r²SCAN gives an In dopant on a Sn site paired with an O-site vacancy in tetragonal rutile O2Sn (charge +1, atom: In with 5 O at 2.05 to 2.13 Å, part of the defect) a ground-state partial charge on indium from Bader analysis of 1.94 e.

RPBE//rev-vdW-DF2 predicts that the reaction SiBr4* → SiBr3* + Br* on Si-terminated tetragonal MoSi2(112) has an apparent activation barrier, referenced to the gas-phase reactant of 0.79 eV.

harmonic transition-state theory on r2SCAN+rVV10//rev-vdW-DF2 predicts that the surface reaction Al(CH3CH(CH2)CH3)2Br(ads) → Al(CH3CH(CH2)CH3)2(ads) + Br(ads) on Al3Sc(111) with mixed Al/Sc termination (remark: the same calculation in rev-vdW-DF2 missed its lab check on barriers; no saddle, as the path falls straight to the products) has a decadic logarithm of the forward rate coefficient in s⁻¹ at 200 °C of 12.3, a decadic logarithm of the forward rate coefficient in s⁻¹ at 300 °C of 12.4, a decadic logarithm of the forward rate coefficient in s⁻¹ at 400 °C of 12.5, a log₁₀(k_−1/s⁻¹), reverse step, per site with θ = 1 for each reacting adsorbate, T = 300 °C of 10.4 and a common logarithm of the reaction probability per molecule striking the surface from the gas at 300 °C of 0.0.

r2SCAN+rVV10 predicts that the reaction AcOH → OAc* + H* (by O-H scission; AcOH = acetic acid) on amorphous RuO2 film on Ru(0001) bearing 3.8 OH/nm² (model of the native oxide on Ru) (cell footprint 1.57 nm²) (remark: one patch of a glass that a learned potential made; the saddle may be that of another motion) has a transition-state Bader charge of the reacting Ru atom of 1.25 e and a transition-state Bader charge of the reacting H atom of 0.64 e.

r2SCAN+rVV10 gives the reaction O-InMe2* + H → O-InMe(CH2)* + H2 (hydrogen abstraction by a radical; following O-H* + InMe3 → O-InMe2* + CH4; the grafted In is bonded to one O and one OH of the surface) on (101)-oriented alpha-cristobalite SiO2 with a silanol number of 4.9 OH/nm2 (all single silanols) (calculated in a cell of 1.63 square nanometers) (remark: not checked against measurements; no other adsorption site was searched) an E_ads before reaction (negative = bound) of -0.02 eV.

HSE06+D3(BJ)//r2SCAN+rVV10 predicts that a 6-atom Mo cluster on monolayer 1T-PtSe2 (unreacted with the surface) (remark: the same calculation in r2SCAN+rVV10 missed its lab check; a larger cell may hold a lower, longer shape; rests on an intact structure that is metastable against reacting with the surface; the flat form isn't level) has an energy of the heaped or upright form less the flat-lying form of -1.17 eV.

r2SCAN+rVV10 predicts that HfCl4 adsorbed on a full inhibitor layer of 2,2,6,6-tetramethyl-3,5-heptanedione (enol) (bound by Hthd → C11H19O2* + ½ H2; 1.3 per nm²), less one molecule per cell, on clean (110) surface of tungsten (cell footprint 1.48 nm²) (remark: not checked against measurements) has a non-dissociative adsorption energy (negative if bound) of -3.28 eV.

RPBE + defect scattering theory predicts that a Sb dopant on a Si site in cubic CoSi in P2_13 (remark: not checked against measurements; only the initial slope, as a whole at.% may add far less; may not be converged with the cell's size) has a residual resistivity per atomic percent in the dilute limit of 58.9 μΩ cm per at.%.

vdW-DF2 predicts that HfCp(NMe2)3 adsorbed on Ru(0001), with a full layer of H in fcc hollows (coverage 0.99 per nm², reacted: HfC11H24N3 (with H from the surface, unbound)) (remark: not checked against measurements; other products may be lower) has a reactive adsorption energy E_ads vs. gas-phase adsorbate (more negative = stronger binding) of -1.07 eV.

PBE0-D3(BJ)/SMD//B3LYP-D4 predicts that the aqueous reaction H3PO4 + H8O7Si5 (SMILES O[Si]12O[SiH2]O[SiH](O[SiH2]O1)O[SiH2]O2) → H11O11PSi5 (SMILES O=P(O)(O)O[Si]1(O)O[SiH2]O[SiH](O[SiH2]O)O[SiH2]O1) (undissociated solutes at 1 mol L⁻¹ in pure water, no explicit solvent molecules) (remark: checked against only a few measurements) has a ΔG at 25 °C of 12.4 kJ/mol.

r2SCAN+rVV10 gives the band of the bend of OH bonded to two Hf (mixed with the Hf-O stretch of OH bonded to two Hf; the 2nd highest in wavenumber of 3 such; one mode per cell) at the reacting site before the step O-HfCl3* + H2O → O-HfCl2(OH)* + HCl (earlier: HfCl4 binds at O-H and loses Cl as HCl) on OH-covered monoclinic HfO2(-111) (2.3 terminal OH nm⁻², 2.3 bridging OH nm⁻²) (cell covering 1.3 square nanometres) (remark: not checked against measurements; less sure, as it couples to atoms that were held) an infrared intensity per cell for polarization perpendicular to the surface of 0.2 km/mol.

r2SCAN+rVV10 predicts that single Sr atom on unsupported graphene with a six-carbon hole (one ring) functionalized with H, one per rim atom on all 6 rim atoms (at the saddle point for penetration through the sheet) (remark: the spin state depends on the k-mesh) has a Hirshfeld spin moment of Sr of 0.19 Bohr magnetons and a M_tot of 1.96 Bohr magnetons.

HSE06 on r2SCAN geometries predicts that an O atom (bonded to 1 In, 1 Ga and 2 Zn; 3.80 Å from the defect) at an O vacancy holding one H (charge +1; as H on metal; the missing O was bonded to 2 In, 1 Ga and 1 Zn; nearest metals In at 2.1 Å, Ga at 2.1 Å, In at 2.2 Å, Zn at 2.4 Å and Zn at 3.4 Å) in amorphous In-Ga-Zn oxide (In:Ga:Zn = 4:1:1) (remark: such values missed their lab check; a learned potential made the glass) has a ¹⁷O NMR quadrupolar coupling parameter C_Q of 2.29 MHz.

PBEsol on r2SCAN+rVV10 geometries gives a shorted capacitor of wurtzite AlN (0001) between Au(111) electrodes (8 cation planes thick, fcc Au strained to fit the film, abrupt single-domain model) (remark: the same calculation in HSE06 missed its lab check; the electrode is strained by up to 6.6%) an n-type Schottky barrier with polarisation pointing away from the interface of 3.54 eV, an n-type SBH (polarization into the interface) of 2.49 eV, a p-type SBH (polarization away from the interface) of 0.66 eV and a Φp (P pointing toward the interface) of 1.70 eV.

harmonic transition-state theory on r2SCAN+rVV10//rev-vdW-DF2 predicts that the reaction Mo((CH3)3CN)2(N(CH3)2)* → Mo((CH3)3CN)(N(CH3)2)* + (CH3)3CN* on Mo(110) (remark: the same calculation in rev-vdW-DF2 missed its lab check on barriers; the saddle has no imaginary mode on a rigid slab) has a decadic logarithm of the forward rate coefficient in s⁻¹ at 200 °C of 8.1, a decadic logarithm of the forward rate coefficient in s⁻¹ at 300 °C of 8.9, a decadic logarithm of the forward rate coefficient in s⁻¹ at 400 °C of 9.5 and a log₁₀(k_−1/s⁻¹), reverse step, per site with θ = 1 for each reacting adsorbate, T = 300 °C of -1.7.

r2SCAN-D4//ωB97X-D3(BJ) predicts that gaseous Ta(NMe2)⁻ (quartet, anion of: (dimethylamido)tantalum) (remark: the doublet is spin-contaminated, so the true gap may differ much) has a change in electronic energy from quartet to doublet of 0.34 eV.

LC-ωPBE-D3(BJ)/SMD//B3LYP-D4 predicts that the aqueous reaction with reactants H2O2 and Ge(OH)3(NH2) and products NH3 and Ge(OH)3(OOH) (undissociated solutes at 1 mol L⁻¹ in pure water, no explicit solvent molecules) (remark: checked against only a few measurements) has a ΔG at 25 °C of 3.4 kJ/mol.

r2SCAN-D4/SMD//B3LYP-D4 gives the aqueous cleavage of the Si-Si bond of SiH3-SiH3 (a cluster model of silicon) by HF with acetic acid (direct mechanism with no adduct intermediate, 3 additional explicit waters, preformed etchant complex at 1 mol/L) (remark: this method missed its lab check) a G(reactant complex) − G(separated reactants) at 25 °C of 29.2 kJ/mol, a transition-state free energy relative to infinitely separated reactants at 25 °C (Si–F bond forms as Si–Si bond breaks, with 4 H transfers) of 105.3 kJ/mol and a G(product complex) − G(separated reactants) at 25 °C of -46.2 kJ/mol.

r2SCAN+rVV10//rev-vdW-DF2 predicts that the decomposition of surface-bound HCOOH to surface-bound CHOH and O on Rh(111) with 9.9 coadsorbed CO per nm² (1.01 nm² of surface per periodic cell) (remark: the same calculation in rev-vdW-DF2 missed its lab check on clean surfaces' barriers; the barrier may be too high, as the path starts above the reactants' lowest state; the slab's lower magnetic state isn't used; the clean surface's value is doubtful) has a transition-state energy relative to that on the clean surface, both referenced to the gas phase of 0.74 eV.

r²SCAN predicts that a Cl dopant on a C site paired with an O interstitial defect in 4H-CSi in P6_3mc (4H structure, charge state +3, defect point group C1) (remark: the structure may be metastable in r2SCAN) has an O-C bond distance at the defect site of 1.430 Å and a total magnetic moment (spin contribution) of 0 Bohr magnetons.

PBE0-D3(BJ)/SMD//B3LYP-D4 gives Si-H oxidation of Si(OH)3-H by H2O2(aq) (3 additional explicit water molecules, 1 M etchant, stepwise oxidation) (remark: this method missed its lab check) a ΔG‡ at 25 °C (maximum rise in G from the reactants or any prior minimum) of 104.2 kJ/mol and a log10 k (Eyring, per bond, k in s⁻¹, 25 °C, 1 M etchant) of -5.5.

PBEsol ΔSCF on r2SCAN+rVV10 geometries predicts that an F atom (bonded to Ta; one of 3 alike) of intact adsorbed TaF5 on bare NiAl(110) (coverage 1.08 per nm²) (remark: not checked against measurements) has a chemical shift ΔEb of the F 1s photoelectron line against TaF5 vapour (F on Ta, 1.88 Å from its non-hydrogen neighbour) once the substrate's work function before adsorption is added of -2.80 eV.

ωB97M-V/SMD//B3LYP-D4 with no outer waters gives the aqueous conversion of [Hf(C3H6NO2)(OH)3(H2O)] (distorted octahedral, singlet, ligand bound by 1 amine N and 1 carboxyl O) to [Hf(C3H6NO2)(OH)3(H2O)2] (capped trigonal prismatic, singlet, ligand bound by 1 amine N and 1 carboxyl O) (balanced by liquid water; ligand, in any protonation state: L-alaninate) (remark: not checked against measurements) a change in standard Gibbs free energy at 25 °C of 26.7 kJ/mol.

r²SCAN gives a substitutional C dopant paired with a H interstitial defect in diamond-cubic Ge in Fd-3m (M_tot = 1 μ_B at q = 0, M_tot = 0 μ_B at q = -1, metastable state at q = -1) (remark: this method missed its lab check) a transition level ε(0/-) measured from the VBM of 0.39 eV and a transition level ε(0/-) measured down from the CBM of 0.06 eV.